Relaxed structures from a DFT study of interstitial C near the interface of SiO2 on the polar faces of 4H-SiC (model 3)

They can include metastable forms and reference structures, such as a clean host or a free molecule. Learned potentials proposed many of the starting structures, and made any amorphous part.

A periodic cell (C183H16O124Si238, charge +1, net moment 1 μB), relaxed in HSE06:
561
Lattice="10.6704 11.089 0 -11.524 11.089 0 -0.2774 0.1456 26.3739" pbc="T T T"
C 4.111 4.488 0.62
C 3.274 7.476 0.593
C 3.7 15.59 0.604
C 2.842 18.584 0.597
C -0.97 3.012 0.746
C 5.507 9.637 0.69
C -5.592 9.655 0.687
C -3.491 11.882 0.674
C 7.601 11.874 0.687
C -6.5 12.616 0.716
C 4.602 12.614 0.706
C 1.529 13.273 0.749
C -1.397 14.104 0.737
C -4.398 14.852 0.692
C 6.714 14.856 0.684
C 0.033 0.056 0.762
C 1.953 2.184 0.765
C 1.149 5.219 0.759
C -1.803 5.968 0.81
C -4.785 6.716 0.767
C 6.307 6.705 0.776
C 0.331 8.171 0.801
C -2.587 8.978 0.827
C 8.511 8.979 0.82
C -8.691 10.415 0.843
C 2.411 10.41 0.835
C -0.391 11.143 0.752
C 0.727 16.312 0.75
C -2.231 17.058 0.795
C -0.096 19.263 0.802
Si 3.286 13.843 1.235
Si -2.248 4.243 1.337
Si 2.86 5.736 1.277
Si -6.088 7.948 1.305
Si 5.007 7.936 1.313
Si -6.916 10.888 1.294
Si 4.186 10.883 1.285
Si -1.753 12.356 1.281
Si 9.34 12.353 1.288
Si -4.791 13.116 1.32
Si 6.309 13.117 1.316
Si -7.816 13.838 1.255
Si 0.299 14.588 1.342
Si -2.68 15.333 1.327
Si -5.685 16.068 1.316
Si 5.424 16.074 1.306
Si 2.439 16.833 1.266
Si 0.723 3.497 1.353
Si -0.108 6.457 1.381
Si -3.07 7.206 1.362
Si 2.028 8.657 1.375
Si -0.87 9.447 1.414
Si -3.922 10.186 1.371
Si 7.173 10.179 1.376
Si -0.534 17.546 1.373
Si -3.5 18.293 1.353
Si 1.597 19.753 1.385
Si -1.298 20.535 1.416
Si -9.904 11.635 1.635
Si 1.198 11.634 1.624
C 0.744 3.498 3.243
C -2.245 4.237 3.227
C 2.881 5.729 3.187
C -3.084 7.216 3.242
C -6.09 7.944 3.201
C 5.005 7.939 3.207
C -3.933 10.164 3.243
C 7.163 10.161 3.247
C -6.933 10.888 3.207
C 4.166 10.887 3.2
C -1.797 12.365 3.204
C 9.299 12.364 3.21
C -4.799 13.109 3.207
C 6.298 13.111 3.204
C -7.806 13.849 3.178
C 3.294 13.852 3.163
C 0.318 14.588 3.233
C -2.673 15.326 3.219
C -5.671 16.067 3.204
C 5.431 16.07 3.196
C 2.457 16.821 3.178
C -3.511 18.304 3.237
C -0.1 6.46 3.262
C 2.038 8.665 3.263
C -0.922 9.427 3.29
C -0.527 17.548 3.255
C 1.61 19.756 3.269
C -1.35 20.515 3.291
C -9.914 11.632 3.424
C 1.186 11.633 3.414
Si 2.455 4.001 3.836
Si -3.524 5.475 3.842
Si 4.579 6.214 3.837
Si 5.871 11.387 3.847
Si -3.087 13.598 3.838
Si 8.009 13.598 3.842
Si -6.091 14.343 3.825
Si 5.007 14.346 3.818
Si 2.03 15.091 3.825
Si -3.952 16.563 3.839
Si 4.155 17.306 3.829
Si 0.306 1.793 3.913
Si -0.535 4.737 3.868
Si 1.608 6.945 3.874
Si -1.374 7.697 3.884
Si -4.377 8.434 3.85
Si 6.719 8.431 3.851
Si -7.357 9.169 3.864
Si 3.74 9.169 3.862
Si 0.766 9.886 3.945
Si -2.22 10.653 3.874
Si 8.876 10.652 3.877
Si -5.226 11.386 3.85
Si -8.183 12.137 3.893
Si 2.916 12.138 3.883
Si -0.118 12.882 3.906
Si -0.962 15.825 3.86
Si 1.181 18.033 3.87
Si -1.801 18.785 3.881
Si 0.337 20.975 3.95
C 2.459 4 5.739
C -3.522 5.476 5.737
C 4.583 6.216 5.733
C -4.378 8.429 5.743
C 6.718 8.427 5.744
C -5.226 11.382 5.743
C 5.872 11.383 5.741
C -3.09 13.6 5.736
C 8.007 13.601 5.739
C -6.085 14.344 5.724
C 5.013 14.345 5.718
C 2.033 15.089 5.729
C -3.95 16.563 5.734
C 4.158 17.306 5.727
C 0.317 1.788 5.792
C -0.527 4.74 5.761
C 1.61 6.952 5.766
C -1.379 7.696 5.773
C -7.36 9.173 5.758
C 3.737 9.174 5.757
C 0.759 9.901 5.818
C -2.231 10.647 5.766
C 8.866 10.647 5.768
C -8.198 12.134 5.778
C 2.901 12.135 5.769
C -0.109 12.876 5.785
C -0.955 15.827 5.753
C 1.182 18.039 5.762
C -1.807 18.784 5.77
C 0.331 20.989 5.822
Si -4.803 13.11 6.348
Si 6.294 13.111 6.347
Si -5.661 16.072 6.347
Si 5.437 16.073 6.345
Si 0.755 3.514 6.386
Si -2.236 4.243 6.357
Si 2.885 5.721 6.375
Si -0.097 6.466 6.388
Si -3.091 7.201 6.365
Si -6.084 7.936 6.368
Si 5.011 7.936 6.369
Si 2.039 8.67 6.408
Si -0.956 9.416 6.41
Si -3.943 10.148 6.369
Si 7.153 10.148 6.368
Si -6.927 10.893 6.382
Si 4.17 10.894 6.379
Si -9.916 11.642 6.404
Si 1.183 11.643 6.4
Si -1.813 12.373 6.38
Si 9.283 12.373 6.383
Si -7.785 13.862 6.37
Si 3.313 13.863 6.364
Si 0.329 14.602 6.379
Si -2.663 15.331 6.353
Si 2.459 16.808 6.368
Si -0.524 17.552 6.383
Si -3.519 18.288 6.364
Si 1.612 19.757 6.406
Si -1.384 20.503 6.41
C -2.226 4.248 8.24
C -3.085 7.203 8.25
C -4.806 13.106 8.232
C 6.293 13.107 8.231
C 3.305 13.86 8.245
C -2.655 15.335 8.235
C -5.664 16.073 8.234
C 5.434 16.074 8.232
C -3.513 18.29 8.247
C 0.76 3.513 8.277
C 2.881 5.724 8.267
C -0.091 6.476 8.279
C -6.088 7.934 8.257
C 5.008 7.933 8.257
C 2.034 8.676 8.297
C -0.954 9.42 8.301
C -3.943 10.139 8.258
C 7.155 10.14 8.257
C -6.937 10.891 8.264
C 4.161 10.892 8.262
C -9.921 11.642 8.3
C 1.177 11.643 8.295
C -1.81 12.368 8.256
C 9.288 12.369 8.26
C -7.793 13.86 8.253
C 0.334 14.601 8.269
C 2.455 16.811 8.259
C -0.519 17.562 8.272
C 1.607 19.762 8.295
C -1.382 20.507 8.3
Si -3.943 3.752 8.828
Si -4.37 14.841 8.829
Si 2.038 2.282 8.916
Si -0.952 3.002 8.871
Si 4.151 4.488 8.882
Si 1.178 5.239 8.909
Si -1.799 5.981 8.875
Si -4.79 6.712 8.861
Si 6.306 6.711 8.86
Si 3.305 7.44 8.915
Si 0.328 8.198 8.94
Si -2.655 8.916 8.916
Si -5.655 9.657 8.882
Si 5.443 9.657 8.879
Si -8.641 10.4 8.909
Si 2.457 10.404 8.911
Si -0.536 11.147 8.925
Si 10.559 11.145 8.924
Si -3.517 11.87 8.857
Si 7.58 11.87 8.859
Si -6.523 12.624 8.867
Si 4.575 12.625 8.865
Si 1.613 13.371 8.912
Si -1.378 14.091 8.867
Si 3.725 15.576 8.878
Si 0.752 16.326 8.903
Si -2.226 17.066 8.872
Si 2.88 18.523 8.91
Si -0.1 19.281 8.934
Si -3.085 20.002 8.912
C -3.938 3.755 10.691
C -4.781 6.717 10.739
C -3.525 11.858 10.729
C 7.577 11.858 10.734
C 4.566 12.624 10.749
C -1.378 14.08 10.746
C -4.366 14.843 10.692
C -5.21 17.803 10.738
C -0.95 2.992 10.755
C 4.141 4.489 10.777
C 1.173 5.242 10.812
C -1.781 5.986 10.761
C 3.296 7.438 10.824
C -2.646 8.907 10.831
C -5.663 9.653 10.771
C 5.441 9.651 10.764
C -8.646 10.403 10.805
C 2.454 10.41 10.806
C -0.543 11.156 10.836
C 10.551 11.152 10.838
C -6.536 12.623 10.754
C -9.483 13.376 10.831
C 1.617 13.379 10.82
C 3.717 15.576 10.771
C 0.747 16.329 10.802
C -2.209 17.071 10.756
C 2.872 18.516 10.817
C -3.075 19.99 10.824
C 0.335 8.215 10.86
C -0.094 19.295 10.852
Si -2.223 4.25 11.295
Si -5.227 4.986 11.291
Si -4.805 13.111 11.272
Si 6.292 13.111 11.272
Si -2.646 15.334 11.297
Si -5.652 16.075 11.294
Si 0.734 3.518 11.404
Si -3.078 7.162 11.428
Si -6.078 7.918 11.377
Si 5.021 7.92 11.379
Si -3.948 10.141 11.379
Si 7.151 10.137 11.377
Si -6.936 10.895 11.389
Si 4.171 10.894 11.384
Si -9.923 11.642 11.421
Si 1.177 11.652 11.431
Si -1.86 12.383 11.418
Si 9.238 12.383 11.424
Si 0.309 14.605 11.4
Si -0.517 17.563 11.449
Si -3.505 18.244 11.423
Si 2.871 5.711 11.457
Si -0.089 6.487 11.451
Si -9.048 8.685 11.462
Si 2.048 8.704 11.482
Si -0.952 9.443 11.508
Si -7.766 13.869 11.457
Si 3.332 13.868 11.459
Si 2.443 16.786 11.459
Si -1.383 20.519 11.491
C -2.195 4.262 13.117
C -5.245 4.993 13.105
C -4.815 13.089 13.082
C 6.29 13.09 13.082
C -2.619 15.347 13.119
C -5.672 16.08 13.109
C 0.707 3.524 13.304
C -6.075 7.886 13.253
C 5.027 7.887 13.254
C -3.967 10.117 13.253
C 7.142 10.111 13.253
C -6.928 10.897 13.29
C 4.194 10.89 13.269
C -9.926 11.664 13.315
C 1.178 11.688 13.314
C -1.919 12.397 13.345
C 0.279 14.613 13.281
C -3.5 18.195 13.348
C 2.864 5.697 13.414
C -0.061 6.504 13.372
C -3.075 7.114 13.357
C -9.013 8.706 13.39
C 2.082 8.738 13.416
C 9.189 12.399 13.371
C 3.369 13.875 13.439
C 2.437 16.763 13.417
C -0.491 17.576 13.37
C -0.947 9.472 13.471
C -7.735 13.879 13.454
C -1.378 20.542 13.45
Si 0.249 1.789 13.823
Si -2.823 2.667 13.848
Si 4.635 6.148 13.85
Si -4.364 8.359 13.828
Si 6.74 8.352 13.829
Si -5.207 11.43 13.764
Si 5.901 11.428 13.766
Si -0.191 12.892 13.831
Si -3.244 13.749 13.842
Si 4.201 17.23 13.846
Si -0.598 4.786 13.859
Si -3.568 5.274 13.861
Si -7.249 9.159 13.94
Si -8.19 12.129 13.911
Si 2.934 12.119 13.909
Si -5.87 14.399 13.878
Si 5.219 14.396 13.87
Si -1.015 15.851 13.879
Si -3.989 16.356 13.861
Si 2.403 3.953 13.994
Si 1.652 7.019 14.021
Si -1.388 7.698 14.001
Si 3.858 9.17 13.952
Si -10.299 9.948 13.99
Si -2.328 10.671 13.988
Si 8.775 10.657 13.986
Si 1.96 15.004 14.025
Si 1.223 18.074 14.013
Si -1.815 18.765 13.995
Si 0.805 10.007 14.059
C -3.939 3.742 15.086
C -4.361 14.825 15.087
O -5.101 11.651 15.381
O 6.052 11.651 15.381
O -0.343 12.971 15.442
O 0.197 1.84 15.475
O -0.915 4.868 15.495
O -6.248 5.947 15.457
O 4.831 5.926 15.462
H -1.402 7.662 15.485
O 6.708 8.241 15.453
O -4.419 8.264 15.453
O 2.996 11.938 15.531
O -1.324 15.932 15.511
H -1.829 18.752 15.478
O 4.237 9.145 15.582
O -6.904 9.171 15.586
O -2.661 10.685 15.62
O 8.477 10.662 15.623
O -8.243 12.01 15.578
O 1.362 18.283 15.649
O 2.076 3.726 15.673
O 1.794 7.225 15.656
O -10.055 10.089 15.67
O 1.014 10.257 15.703
O 1.62 14.733 15.656
H -3.943 3.737 16.17
H -4.353 14.82 16.171
Si 0.96 2.854 16.445
Si -4.006 11.107 16.439
Si 7.127 11.085 16.444
Si 5.554 8.735 16.474
Si -5.569 8.753 16.475
Si -9.082 11.036 16.526
Si 0.585 13.749 16.503
Si 1.969 11.27 16.584
Si -0.645 5.015 17.076
Si 4.696 6.039 17.058
Si -1.012 15.985 17.095
Si 4.278 17.136 17.052
Si 1.869 6.806 17.216
Si 1.444 17.841 17.203
O 6.309 9.935 17.259
O -4.824 9.957 17.262
O 1.274 12.55 17.318
O -3.638 12.291 17.45
O -0.053 3.543 17.474
O 3.158 5.886 17.48
O 0.561 5.957 17.459
O -5.916 7.542 17.483
O 5.209 7.521 17.483
O 7.529 12.25 17.469
C -10.216 12.329 17.539
O -0.416 14.536 17.499
O 2.747 16.949 17.472
O 0.158 16.984 17.48
O 2.714 10.548 17.807
O -8.302 10.556 17.823
O -6.041 15.931 17.78
O 5.092 15.962 17.774
O -1.808 5.602 18.022
O -2.183 16.589 18.041
O 1.839 7.878 18.421
O 1.423 18.955 18.381
O 0.652 1.024 18.475
Si 7.193 12.747 18.948
O 6.618 14.254 18.939
Si -3.913 12.753 18.95
O -4.463 14.271 18.995
Si -5.77 15.201 19.194
Si 5.319 15.185 19.17
O -0.57 7.688 19.445
Si 2.591 10.557 19.422
O -0.973 18.748 19.419
Si -1.465 6.326 19.469
Si -8.433 10.513 19.46
Si -1.88 17.383 19.452
O -7.02 14.27 19.645
O 4.06 14.269 19.603
Si 0.934 8.245 19.731
O -4.997 11.787 19.686
O 6.122 11.774 19.683
Si 0.531 19.294 19.708
O -9.859 9.817 19.833
O 1.175 9.851 19.848
O -2.513 12.647 19.751
O 8.577 12.719 19.787
O -7.182 9.61 19.914
O 3.843 9.647 19.917
O -8.396 12.033 20.033
O 2.64 12.055 20.045
O -3.327 17.833 19.985
O -2.897 6.721 20.067
O -5.065 5.198 20.308
O -0.673 5.192 20.329
O -5.497 16.335 20.302
O -1.116 16.306 20.399
O 5.887 7.897 20.485
O -5.2 7.838 20.565
Si 3.429 13.291 20.742
Si -4.304 6.522 20.82
Si -7.634 13.278 20.778
Si -4.729 17.681 20.76
Si 4.79 8.956 21.03
Si -6.268 8.933 21.073
O 1.391 7.629 21.167
O 0.981 18.705 21.152
Si -5.211 11.701 21.301
Si 5.859 11.707 21.293
Si -2.42 12.722 21.357
Si 8.623 12.814 21.395
O 5.596 10.177 21.744
O -6.475 12.622 21.692
O 4.602 12.645 21.652
O -8.587 14.134 21.747
O 2.512 14.174 21.726
O -1.682 3.227 21.813
Si -0.727 4.523 21.802
O -5.459 10.168 21.752
O -1.969 14.193 21.774
Si -1.142 15.563 21.833
O 3.837 8.135 22.033
O -1.408 11.641 21.98
O 9.692 11.79 22.027
O -3.89 12.352 21.959
O 7.172 12.363 21.975
O 2.818 5.697 22.083
O -7.274 8.183 22.07
O 2.427 16.818 22.108
Si 2.5 7.275 22.294
O -4.397 17.505 22.334
Si 2.072 18.385 22.312
O 0.712 4.149 22.398
O -3.991 6.29 22.391
O 0.312 15.3 22.452
Si 2.308 4.257 22.615
Si 1.913 15.372 22.622
O -1.416 5.609 22.759
O -1.941 16.514 22.837
O -2.292 9.548 23.283
O 8.732 9.685 23.282
Si -2.823 5.938 23.442
Si -1.587 10.998 23.446
Si -3.295 17.097 23.432
Si 9.49 11.103 23.47
O 2.052 7.578 23.856
O 1.596 18.714 23.859
O -0.122 11.039 24.121
O -11.234 11.061 24.133
O 2.693 4.185 24.199
O 2.336 15.279 24.196
O -2.794 18.392 24.239
O -2.518 7.214 24.36
Si -3.039 8.711 24.447
O -2.523 11.841 24.442
Si -3.437 19.833 24.429
O -3.212 4.778 24.469
O -4.648 8.686 24.518
O 8.589 11.972 24.483
O -3.895 16.119 24.538
O 6.487 8.578 24.561
O -6.287 15.112 24.646
O 4.911 15.333 24.607
O -7.143 9.141 24.705
O 3.994 9.069 24.695
O 5.991 11.049 24.676
O -5.183 11.168 24.696
O 6.592 13.47 24.698
O -4.266 13.571 24.67
O 4.092 6.364 24.773
O 3.639 17.528 24.772
Si 3.904 4.785 25.123
Si 3.192 7.698 25.059
Si -7.934 7.761 25.065
Si 3.516 15.943 25.112
Si 5.41 9.634 25.214
Si -5.722 9.717 25.206
Si -3.928 12.098 25.193
Si 7.148 12.068 25.212
Si -4.785 14.972 25.217
Si 6.353 14.956 25.204
Si -10.706 11.493 25.586
Si 0.397 11.486 25.573
O 1.365 1.971 25.739
O 0.936 13.057 25.724
O -2.539 9.387 25.816
O 8.563 9.416 25.811
O -9.362 10.557 25.81
O 1.745 10.555 25.802
H -1.213 3.184 26.023
H 0.816 5.357 26.036
H -5.043 6.867 26.047
H -6.775 12.746 25.992
H 4.336 12.741 25.982
H -1.641 14.272 26.013
H 0.393 16.449 26.026
H -2.05 6.129 26.096
H 6.049 6.847 26.056
H 0.05 8.327 26.078
H -2.477 17.223 26.08
H -0.373 19.423 26.079
